* gas-phase reaction AlH2(N(CH3)2) → AlH3 + CH3NCH2: PBE0-D3(BJ) (remark: the same calculation in ωB97M-V missed its lab check) reaction enthalpy at 298 K 200.8 kJ/mol, reaction entropy at 298 K and 1 bar 155 J/(mol K)